CsCu$_3$Er$_2$Se$_5$ [Cmcm, orthorhombic]
functional: DFT-r2SCAN
nearest neighbours (Cu–Se): 2.36 Å
nearest neighbours (Er–Se): 2.80 Å
nearest neighbours (Cs–Se): 3.49 Å